the aqueous cleavage of the Si-Ge bond of Si(OSiH3)3-GeH3 (a cluster model of SiGe under its native oxide) by F⁻, 3 further explicit waters, etchant at 1 mol/L, associative path | LC-ωPBE-D3(BJ)/SMD//B3LYP-D4 (remark: this method missed its lab check; the change with temperature is unreliable; rough, as its top isn't a saddle; ωB97M-V's barriers for Ge and SiGe are far above those from measured etch rates) | log10 k (Eyring, per bond, k in s⁻¹, 80 °C, 1 M etchant) 0.8
breaking of the In-N bond in a cluster model of InN, In(OH)2(H2O)-NH2, on reaction with HF in the aqueous phase, with 3 extra explicit water molecules and 1 M etchant, route where the new group first attaches to the metal | r2SCAN-D4/SMD//B3LYP-D4 (remark: this method missed its lab check; the change with temperature is unreliable; the metal has fewer neighbors than in many solids, so may react far more easily than its film; the metal may hold too few waters; ωB97M-V's barriers on metals are below measured ones) | log10 k (Eyring, per bond, k in s⁻¹, 80 °C, 1 M etchant) 5.1